Computed values

Zn₂Mg₃O₅ (space group C2/m, no. 12), (010) in-plane biaxial strain of +0.75%; MACE-MPA-0 (machine-learned potential); lowest zone-centre optic mode frequency (negative when imaginary) 125.2 cm⁻¹
La₂PSe (space group P4/mmm, no. 123); LDA; lowest zone-centre optic mode frequency (negative when imaginary) 83.90 cm⁻¹